DFT results

(010) orthorhombic MnIn4ON4 surface (space group Cmc21); PET-MAD, on structures that it relaxed and DFT didn't (remark: on the MnO side of (010), next to Mn); E_a(CH4(g) dissociative adsorption, MLIP//MLIP) 0.30 eV; CH4 dissociation barrier from the adsorbed state, with energies and relaxed structures from a machine-learned interatomic potential 0.62 eV; transition-state energy for CH4 dissociation (MLIP energies and geometries) 0.30 eV; MLIP energy of adjacent coadsorbed CH4 fragments (MLIP-relaxed structures) 0.26 eV
(0001) trigonal Be8Hf9Te8 surface (space group P-3m1); PET-MAD, on structures that it relaxed and DFT didn't (remark: on (0001), next to Hf); E_a(CH4(g) dissociative adsorption, MLIP//MLIP) 0.40 eV; CH4 dissociation barrier from the adsorbed state, with energies and relaxed structures from a machine-learned interatomic potential 0.82 eV; transition-state energy for CH4 dissociation (MLIP energies and geometries) 0.40 eV; MLIP energy of adjacent coadsorbed CH4 fragments (MLIP-relaxed structures) -1.05 eV
Ru2AsP (space group P21/m), (101) surface; PET-MAD, on structures that it relaxed and DFT didn't (remark: on (101), next to Ru); E_a(CH4(g) dissociative adsorption, MLIP//MLIP) 1.18 eV; CH4 dissociation barrier from the adsorbed state, with energies and relaxed structures from a machine-learned interatomic potential 1.38 eV; transition-state energy for CH4 dissociation (MLIP energies and geometries) 1.18 eV; MLIP energy of adjacent coadsorbed CH4 fragments (MLIP-relaxed structures) 0.83 eV
(31-1) monoclinic PbZr2O6 surface (space group P21/c); PET-MAD, on structures that it relaxed and DFT didn't (remark: on (31−1), C next to Zr, H to O); E_a(CH4(g) dissociative adsorption, MLIP//MLIP) 0.53 eV; CH4 dissociation barrier from the adsorbed state, with energies and relaxed structures from a machine-learned interatomic potential 0.87 eV; transition-state energy for CH4 dissociation (MLIP energies and geometries) 0.53 eV; MLIP energy of adjacent coadsorbed CH4 fragments (MLIP-relaxed structures) -0.08 eV